| Crystal | Space group | System | Functional | Remark | Result |
|---|---|---|---|---|---|
| GeY3SbS7 | P3m1, trigonal | - | hybrid DFT (HSE06) | - | calculated band gap 1.66 eV |
| ordered Mg0.5Zn0.5Se | P3m1, trigonal | -1.6% biaxial strain parallel to (0001) | vdW-DF-cx | - | energy relative to the unstrained cell 3.782 meV/atom; mean in-plane stress, positive in tension -1.551 GPa |
| Na3CuBr4 | P-43m, cubic | - | DFT-PBE | - | volume 32.4 Å³ per atom |
| MgAl2S2Se2 | I41md, tetragonal | - | DFT-PBEsol | - | volume 20.3 Å³ per atom |
| Sn2Si6C7Ge | P3m1, trigonal | - | r²SCAN+rVV10 | doubtful | density of states within about 0.4 eV of the Fermi level 0.099 states/eV per atom |
| MoSTe | R3m | - | SevenNet-0+D3(BJ) (machine-learned potential) | without LO-TO splitting | highest zone-center phonon frequency 359 cm⁻¹ |
| CoAgTe4 | P2/m, monoclinic | - | rev-vdW-DF2 | - | formation energy -0.10 eV per atom |
| MnCoPt | I4mm | - | DFT (LDA) | - | density of states within about 0.4 eV of the Fermi level 1.290 states/eV per atom; largest spin moment on one atom 2.648 μB |